amorphous InGaZnO_x (In/Ga/Zn molar ratio 3/1/2), O atom (bonded to 1 In, 1 Ga and 1 Zn; 2.78 Å from the defect) at an O vacancy holding two H (charge 0; as two H on metals; the missing O was bonded to 4 In; nearest metals In at 2.1 Å, In at 2.2 Å, In at 2.5 Å, In at 2.5 Å and Ga at 3.6 Å); DFT-r2SCAN (remark: such values missed their lab check; a learned potential made the glass); C_Q (e²qQ/h) of ¹⁷O 4.81 MHz; electric field gradient asymmetry parameter 0.35
interstitial O near the Al₂SiO₅/GaN(0001) interface, GaN(0001̄) N-face/amorphous Al₂SiO₅, interface 2, 1.3 Å into the Al₂SiO₅, bonds to 2 Al + 1 Si (q = +2), to 3 Al (q = -2); DFT-HSE06 (remark: one site in one model; shallow levels aren't counted; includes a wider rearrangement of the stack; the defect moves or rebonds away from this site; its depth differs with its charge); most stable defect charge state with the Fermi energy at the valence-band maximum of GaN 1 e; q (EF at GaN CBM) -2 e